Q: What does DFT (PBE) give for MoNbO4 [Cmmm] (constrained to the NbTiO4 lattice)?
A: The mean distance to the nearest neighbour is 1.990 Å and the mean distance from the Mo site to its 6 nearest neighbours is 2.024 Å.

Q: What does GLLB-SC give for a sheet of SnS (remark: doubtful)?
A: The mean electron effective mass is 0.18 m_e.

Q: What does DFT (PBEsol) give for Nb2W5 [C2/m] (+1% axial strain in the [100] direction)?
A: The lattice constant a is 9.636 Å, the lattice constant b is 4.483 Å, the lattice constant c is 5.264 Å, the density is 16.23 g/cm³, the mean distance to the nearest neighbour is 2.741 Å and the shortest distance from Nb to its first shell of neighbours is 2.744 Å.

Q: What does PET-OMAD-S (machine-learned potential) give for Al4Co3Rh [Im-3m] (under biaxial strain of -2.25% in the (110) plane)?
A: The volume is 11.4 Å³/atom.

Q: What does DFT (LDA) give for ordered AlP0.5As0.5 [P3m1] (+1% axial strain in the [0001] direction)?
A: The lowest optical phonon at the zone centre (negative if imaginary) is 50.63 cm⁻¹ and the mean electronic relative permittivity is 8.889.

Q: What does GFN1-xTB (tight binding) give for ordered Zr0.25Ti0.75N [R-3m] (under biaxial strain of -0.8% in the (0001) plane)?
A: The volume is 9.4 Å³/atom.

Q: What does DFT (PBEsol) give for Ge2HfSn [P-4m2]?
A: The density is 6.439 g/cm³, the mean distance to the nearest neighbour is 2.639 Å, the lattice constant a is 4.310 Å, the lattice constant c is 6.143 Å and the mean distance from the Hf site to its 4 nearest neighbours is 2.632 Å.

Q: What does MACE-MPA-0 (machine-learned potential) give for BiCa2O6Ta [I4/m] (remark: without LO-TO splitting)?
A: The highest zone-center phonon frequency is 778 cm-1.

Q: What does MACE-MPA-0 (machine-learned potential) give for AsAu2O8P [C2] (remark: doubtful: it relaxed to a cell whose proportions differ from the given one's by over 8%)?
A: The formation energy is -1.18 eV/atom.

Q: What does DFT (LDA) give for a 2D form of AsClCuSc?
A: The density of states within about 0.2 eV of the Fermi level is 0.945 states/eV per atom.

Task: estimate the PET-MAD-S 1.6 (machine-learned potential) result for ordered Sc0.75Ga0.25N [P4/mmm] (remark: without LO-TO splitting).
Answer: highest zone-center phonon frequency 685 cm-1

Task: estimate the RPBE result for ordered Mg0.5Zn0.25Cd0.25O [P-4m2].
Answer: calculated smallest direct gap 1.402 eV